Task: estimate the HSE result for the (11-20) surface of Zr4GaSnC2 (space group P-6m2) (8.3 Å film).
Answer: DOS within ~0.2 eV of E_F 0.448 states/eV per atom